First-principles data

According to r2SCAN+rVV10, the orthorhombic PtSi(011)/hexagonal BN(0001) interface has a d$_{min}$ (film–substrate) of 3.27 angstrom and an interfacial dipole shift of 0.61 eV.

At the r2SCAN+rVV10 level, the orthorhombic TiGe$_{2}$(010)/cubic GaSb(111)A interface shows a d$_{min}$ (film–substrate) of 2.58 angstrom and an interfacial dipole shift of 0.12 eV.

At the r2SCAN+rVV10 level, P63/mcm Mn5Ge3(10-10) on P21/c La2SiO5(10-1) shows a d$_{min}$ (film–substrate) of 2.01 angstrom and an interfacial dipole shift of 1.66 eV.

According to r2SCAN+rVV10, Pm-3m ScPd3(100) on Fd-3m ZnRh2O4(100) has a d$_{min}$ (film–substrate) of 1.96 angstrom and an interfacial dipole shift of -0.79 eV.

At the r2SCAN+rVV10 level, the MAX-phase Ti$_{2}$AlN(0001)/trigonal CaMg$_{2}$N$_{2}$(0001) interface shows a d$_{min}$ (film–substrate) of 2.07 angstrom and an interfacial dipole shift of 3.74 eV.

According to r2SCAN+rVV10, Fm-3m Au(110) on Pnma MoO3(100) has a d$_{min}$ (film–substrate) of 2.27 angstrom and an interfacial dipole shift of -1.59 eV.

At the r2SCAN+rVV10 level, the B2 HoMg(110)/orthorhombic AlInN$_{2}$(100) [wurtzite (11-20)] interface shows a d$_{min}$ (film–substrate) of 2.12 angstrom and an interfacial dipole shift of 0.35 eV.

At the r2SCAN+rVV10 level, I4/mmm MoSi2(001) on P21/c TaON(11-1) shows a d$_{min}$ (film–substrate) of 1.71 angstrom and an interfacial dipole shift of 0.13 eV.

According to r2SCAN+rVV10, the marcasite-type NiSb$_{2}$(010)/tetragonal SrMoO$_{4}$(001) interface has a d$_{min}$ (film–substrate) of 2.81 angstrom and an interfacial dipole shift of 0.09 eV.

At the r2SCAN+rVV10 level, Pa-3 PtP2(100) on P-43m Cu3NbS4(100) shows a d$_{min}$ (film–substrate) of 2.48 angstrom.

According to r2SCAN+rVV10, the hexagonal LiPd(10$\bar{1}$0)/monoclinic Ga$_{2}$O$_{3}$(100) interface has a d$_{min}$ (film–substrate) of 1.91 angstrom and an interfacial dipole shift of -1.21 eV.

According to r2SCAN+rVV10, Fd-3m LaMg2(100) on I4/mmm Ca4As2O(001) has a d$_{min}$ (film–substrate) of 2.56 angstrom and an interfacial dipole shift of 0.59 eV.

According to r2SCAN+rVV10, F-43m ZnS(110) on Fd-3m C(110) has a d$_{min}$ (film–substrate) of 1.82 angstrom.

According to r2SCAN+rVV10, the rutile IrO$_{2}$(101)/hexagonal SrAgP(10$\bar{1}$2) interface has a d$_{min}$ (film–substrate) of 2.21 angstrom and an interfacial dipole shift of 1.86 eV.

According to r2SCAN+rVV10, the fcc Co(110)/cubic HfO$_{2}$(110) interface has a d$_{min}$ (film–substrate) of 1.94 angstrom and an interfacial dipole shift of 1.52 eV.

At the r2SCAN+rVV10 level, the body-centered tetragonal In(110)/orthorhombic YAlO$_{3}$(100) interface shows a d$_{min}$ (film–substrate) of 2.30 angstrom and an interfacial dipole shift of 0.76 eV.

At the r2SCAN+rVV10 level, the bcc Mo(110)/hexagonal WS$_{2}$(0001) interface shows a d$_{min}$ (film–substrate) of 2.45 angstrom and an interfacial dipole shift of 0.10 eV.

According to r2SCAN+rVV10, the fcc Pt(100)/orthorhombic Ta$_{3}$N$_{5}$(023) interface has a d$_{min}$ (film–substrate) of 2.00 angstrom and an interfacial dipole shift of 0.55 eV.

At the r2SCAN+rVV10 level, the face-centered cubic Ag(110)/C-type Lu$_{2}$O$_{3}$(110) interface shows a d$_{min}$ (film–substrate) of 2.34 angstrom and an interfacial dipole shift of 1.35 eV.

According to r2SCAN+rVV10, the Td-WTe$_{2}$(001)/orthorhombic BaCO$_{3}$(001) interface has a d$_{min}$ (film–substrate) of 3.47 angstrom and an interfacial dipole shift of 0.68 eV.

According to r2SCAN+rVV10, the cubic LaH$_{2}$(110)/tetragonal Tb$_{2}$O$_{2}$Te(103) interface has a d$_{min}$ (film–substrate) of 2.31 angstrom and an interfacial dipole shift of -1.13 eV.

According to r2SCAN+rVV10, the tetragonal Hf$_{5}$Te$_{4}$(110)/rhombohedral In$_{5}$Cl$_{9}$(01$\bar{1}$2) interface has a d$_{min}$ (film–substrate) of 2.49 angstrom and an interfacial dipole shift of -0.90 eV.

According to r2SCAN+rVV10, the orthorhombic FeAl$_{6}$(111)/SiO$_{2}$(001) (P4$_{1}$2$_{1}$2) interface has a d$_{min}$ (film–substrate) of 1.76 angstrom and an interfacial dipole shift of -2.70 eV.

According to r2SCAN+rVV10, the hexagonal Pd$_{2}$Si(0001)/cubic RbCl(100) interface has a d$_{min}$ (film–substrate) of 2.70 angstrom and an interfacial dipole shift of 1.50 eV.